Simulation summary

Task: estimate the LAK result for orthorhombic Si2GeO6 (C222) (remark: doubtful: it includes the strain energy of another functional's geometry).
Answer: E_mix (ref. SiO2 and GeO2, both P6222) 4.818 meV per atom